First-principles data

r2SCAN+rVV10 on rev-vdW-DF2 geometries predicts that an ordered monolayer of the amine C4H11N (R-NH2 → RNH2*, R = butyl) on bare rutile SnO2(110) (packing density 2.33 molecules/nm², 1 per supercell) (remark: this kind of calculation missed its lab check; sensitive to the slab's thickness; such changes were mostly too negative) has a coating-induced work function change Δφ from the vacuum level shift under flat-band conditions of -2.10 eV.

r2SCAN+rVV10 predicts that a short-circuited Al(001)/PbTiO3(001)/Al(001) capacitor with a tetragonal P4mm film (16 cation planes thick, ending in TiO2 below and PbO above, fcc Al strained to fit the film, abrupt single-domain model) (remark: not checked against measurements; carriers spilled into the film in r2SCAN+rVV10, so barriers and fields reflect a pinned band edge, not the interface; an electrode reconstructed; sensitive to the k-mesh) has an average electron barrier of the two contacts, poled up minus poled down of 0.20 eV.

r2SCAN molecular dynamics predicts that a recoiling O atom in SiO2 (α-quartz structure, bonded to 2 Si, 180-atom cell at 0 K, kicked about 3° off [10-10], 28° from pointing at a bonded neighbour, on a line that passes 0.8 Å from the Si atom 1.4 Å ahead, one trajectory after a recoil of 35.7 eV) has a PKA kinetic energy at t = 313.4 fs of 0.13 eV.

PBEsol predicts that the band of the antisymmetric deformation of SiH3 bonded to Si (2 modes per cell) at the reacting site after the step SiH3CH3(g) → SiH3* + CH3* (at two bonded surface atoms (bare Si and bare Si)) on otherwise H-terminated Si(110) (cell covering 1.3 square nanometres) (remark: not checked against measurements; the product may have lower forms) has an IR intensity per cell with the field normal to the surface of 3.4 km/mol.

HSE06 on r2SCAN geometries gives F-43m GaP containing 7.7×10²⁰ cm⁻³ of Si_P defects (3.12% of P sites) (neutral dopants on a regular lattice, r2SCAN cell of the dopant-free crystal, SOC off) (remark: not checked against measurements) a doping-induced shift of the lowest sublevel of the split valence band edge of -0.661 eV, a spectral weight of the lowest sublevel of the split valence band edge of 9 %, a doping-induced shift of the second-lowest sublevel of the split valence band edge of 0.191 eV and a VBM spectral weight (second split component from the bottom) of 89 %.

ωB97X-D3(BJ) gives the entrance-channel complex of the protolysis ReCl5(g) + (CH3)2NNH2(g) → Re(CH3N(CH3)NH)Cl4(g) + HCl(g) (spin multiplicity 3) an entropy change from the isolated reactants at 298 K and 1 bar of -191.6 J/(mol K), a total Hirshfeld charge of the reactant 1 fragment of -0.61 e and an integrated spin density on the atoms of reactant 1 of 2.00.

TASK on r2SCAN+rVV10 geometries gives the short-circuited Pt/o-Hf0.5Zr0.5O2/Pt heterostructure (polar Pca2_1 phase, all layers (111)-oriented) (6 cation planes thick, ordered alloy, fcc Pt strained to fit the film, abrupt single-domain model, polarization counted from cubic fluorite, with 1 O added for each outermost cation at its top interface, polarized toward the top interface) (remark: not checked against measurements; an electrode reconstructed) an Ez in the film (+z along the out-of-plane polarization) of 5.8 MV/cm.

HISS predicts that interstitial O in amorphous In-Ga oxide (In:Ga = 2:1) (at a site where it rests at charge 0 as a peroxide ion, with O bonded to Ga at 2.07 Å, In at 2.31 Å, In at 2.55 Å, and O bonded to In at 2.14 Å, In at 2.19 Å, Fermi level at the conduction band minimum, against ½O2) (remark: a learned potential made the glass; not checked against measurements, and a related check on crystals missed; a single hole may be bound too weakly; one site in one model) has an energy required to form the defect in charge state -1 of 0.09 eV.

r2SCAN+rVV10//rev-vdW-DF2 gives SiH3SiH2/Si-terminated Mo3Si(110) with an F precoverage of 17.7 nm⁻² (1.35 nm² of surface per periodic cell) (remark: the same calculation in rev-vdW-DF2 missed its lab check on clean surfaces; the surface itself rearranges; the layer rearranges into a higher form than its reference, and a lower one may exist; an adsorbed state may be short-lived) a formation energy w.r.t. SiH4(g) + H2(g) of 1.63 eV.

RPBE predicts that Ru substituting for Si at the coincidence interface of Si-terminated CoSi2(111) with Ru(0001) (A = 0.86 nm² per solute, coincidence lattice of 7:13 surface meshes, azimuthal rotation 5.2°, Ru strained by 2% and 2%) (remark: the same calculation in r2SCAN missed its lab check; an idealized interface, with no sites tried inside the Ru; the conductor would break within itself first) has a Rice-Wang ΔW_sep per solute, solute retained on the cleaved CoSi2 surface (< 0 embrittling) of -0.55 eV.

TASK gives an O vacancy with added 2 H near the interface of orthorhombic Hf0.5Zr0.5O2(100) on amorphous SiO2 (1.8 Å into the orthorhombic Hf0.5Zr0.5O2 from interface 1) (remark: one site in one model; the same calculation in HSE06 missed its lab check) a thermodynamic transition level (0/-1) with respect to the valence band maximum of orthorhombic Hf0.5Zr0.5O2 of 4.87 eV, a thermodynamic transition level (0/-2) with respect to the valence band maximum of orthorhombic Hf0.5Zr0.5O2 of 4.95 eV and a thermodynamic transition level (-1/-2) with respect to the valence band maximum of orthorhombic Hf0.5Zr0.5O2 of 5.03 eV.

r²SCAN predicts that an O atom (bonded to 3 In and 1 Zn; 2.85 Å from the defect) at an O vacancy holding one H (charge -1; as H on metal; the missing O was bonded to 2 In and 2 Zn; nearest metals In at 1.4 Å, In at 2.3 Å, Zn at 2.4 Å, Zn at 3.1 Å and Zn at 3.1 Å) in In-Ga-Zn oxide (amorphous, 2:1:3 metal atomic ratio) (remark: not checked against measurements; a learned potential made the glass; it may ionize in a larger cell; metals trap two of the electrons, and in HSE06 such forms are almost never as stable as charge +1; without the cell's charged background, about 0.2 eV higher per unit of positive charge; with the core hole its sign may differ) has an initial-state O 1s core-level binding energy shift relative to the O average in the defect-free film of -0.10 eV and a defect-induced initial-state shift in the O 1s binding energy of the same atom of 0.06 eV.

transition-state theory on RPBE//r2SCAN+rVV10 predicts that the etch step (*Ge)SiBr3 → *GeBr + SiBr2(g) (SiBr2 leaving) on Ge(111):H (1 H per top Ge) (computational cell spanning 1.25 nm² in the surface plane) (remark: r2SCAN+rVV10 missed its lab check on barriers; the products lie above the transition state; the saddle may be that of another motion; this method's largest rise lies between other states) has a log₁₀ k at 25 °C (barrier crossing, k in s⁻¹) of -5.5, a log₁₀ k at 250 °C (barrier crossing, k in s⁻¹) of 2.6 and a log₁₀ k at 600 °C (barrier crossing, k in s⁻¹) of 7.0.

binary-encounter-Bethe (BEB) theory on G0W0 levels//ωB97X-D3(BJ) predicts that gaseous PtMe3(NH2) (name: amidotrimethylplatinum) (remark: not checked against measurements) has a maximum total electron-impact ionization cross section of 20.8 Å² and an incident electron energy at maximum ionization cross section of 72 eV.

r2SCAN+rVV10 gives the band of the bend of OH bonded to Al and Mo (mixed with the bend of NH bonded to three Al; one mode per cell) at the reacting site after the step O-H* + MoO2Cl2 → O-MoO2Cl* + HCl on (10-10) face of AlN whose topmost Al atoms each carry one OH and whose topmost N atoms each carry one H (cell covering 0.9 square nanometres) (remark: the product may have lower forms) a harmonic vibrational frequency of 922 cm⁻¹.

r2SCAN+rVV10 predicts that a surface Ga atom (bonded to 5 O, and to C of the adsorbate; 1.6 Å below the adsorbate-free surface's top heavy atom) beside the adsorbed product of the step O-GaMe2* → O-Ga(CH2)* + CH4 (earlier: GaMe3 binds at O-H and loses Me as CH4) on hydroxylated β-Ga2O3(010) (5.8 terminal OH/nm², 5.8 bridging OH/nm²) (at a coverage of 0.73/nm²) (remark: the product may have lower forms) has a minimum bond distance r_min(Ga–O) of 1.94 Å, a distance from Ga to its farthest bonded O neighbor of 2.14 Å and a surface–adsorbate Ga–C bond length of 2.04 Å.